Crystal	Symmetry	Case	Functional	Remark	Result
AlCGaO	P63mc	-	PBEsol	-	calculated band gap 0.7 eV
GeSi	R-3m	(0001) biaxial strain, ε = +1%	PBE	-	strain normal to the (0001) plane -0.364 %
Ga2Te3	R-3m	-	r2SCAN+rVV10	-	density of states within about 0.2 eV of the Fermi level 0.270 states/eV per atom
intermetallic LaPb3	Pm-3m	cell parameters taken from LaSn3	PBE	-	bulk modulus 72 GPa
cadmium mercury zinc sulfide (CdHgZn2S4)	P1	ordered P1 structure with 58% unlike-atom pairs	Stillinger-Weber (force field)	-	transverse speed of sound in a polycrystal 2.321 km/s; elastic Debye temperature 275.5 K
CoNi3Si8	Pmmm	-1% biaxial strain in the (001) plane	GFN1-xTB (tight binding)	-	volume 14 Å³ per atom
AuGe2SbTe5	P3m1	-	PBEsol	-	volume 26 Å³ per atom
O8SiSn3	R-3	(10-10) biaxial strain, ε = +3%	PBE	-	volume 11 Å³ per atom
BiSbSe3	Pnma	-2% uniaxial strain along [010]	PBE+D3(BJ)	-	calculated smallest direct gap 0.848 eV
indium aluminum nitride (InAlN2)	P3m1	-	PBEsol+D3(BJ)	-	elastic constant C33 332.4 GPa; elastic constant C44 58.79 GPa; Poisson's ratio (Hill average) 0.303; Vickers hardness (empirical estimate) 11.11 GPa; longitudinal speed of sound in a polycrystal 6.880 km/s; transverse speed of sound in a polycrystal 3.656 km/s
wurtzite HgS	-	-1.2% [11-20] uniaxial strain	PET-MAD-S 1.6 (machine-learned potential)	-	energy relative to the unstrained cell 0.468 meV/atom; uniaxial stress, positive in tension -0.452 GPa
manganese zinc oxide (MnZnO3)	R32	(0001) biaxial strain, ε = +1.5%	PBEsol	-	volume 10 Å³ per atom
Ta3Ni3Ge2Si	P-6	-	MACE-MPA-0 (machine-learned potential)	-	lowest optical phonon at the zone centre (negative if imaginary) 75.42 cm⁻¹
hafnium zirconium oxide (HfZrO4)	Pc	-0.5% [100] uniaxial strain	PBE	-	lattice constant a 5.150 Å; lattice constant b 5.237 Å; lattice constant c 5.366 Å; density 7.765 g/cm³; mean distance to the nearest neighbour 2.089 Å; shortest distance from Zr to its first shell of neighbours 2.052 Å
Ge5Si3	P3m1	-	GFN1-xTB (tight binding)	-	volume 23 Å³ per atom
GeSi5	P3m1	-	r²SCAN	-	shear modulus (Hill average) 67.63 GPa; Young's modulus (Hill average) 163.4 GPa; elastic constant C11 191.8 GPa; elastic constant C12 49.07 GPa; elastic constant C13 39.42 GPa
intermetallic Sm3Ni2Hg2	Pnma	-	PBE	4f levels left out	calculated gap between filled and empty bands at the mesh's k-points, which can be wider than the band gap (0 if under 0.1 eV) 0.00 eV
tin oxide (Sn2O)	I41/amd	-	PBE+D3(BJ)	-	density of states within about 0.2 eV of the Fermi level 0.245 states/eV per atom
alpha-F4PbSn	-	-	r2SCAN+rVV10	-	energy relative to the C2221 (form 1) structure -44.98 meV/atom
Ir2PtNiSi4	Amm2	-	PBEsol	-	volume 13 Å³ per atom
MgGePb2N4	Aem2	-	PET-OMat-S (machine-learned potential)	-	bulk modulus 92 GPa
BrCrN	Cmmm	under an applied pressure of 6 GPa	PET-OMat-S (machine-learned potential)	-	volume 14 Å³ per atom
PtIrNiAl	R3m	-	optB88-vdW	-	volume 14 Å³ per atom
lead scandium selenide (Pb2Sc2Se5)	P3m1	ordered P3m1 structure with 43% unlike-atom pairs	rev-vdW-DF2	-	volume 27 Å³ per atom